1. TcNb9Hf2 (Pmm2): linear response in PBEsol, with spin-orbit coupling λep including spin-orbit effects 1.16
2. LaBi2 (C2/m): linear response in PBEsol, with spin-orbit coupling λep including spin-orbit effects 0.40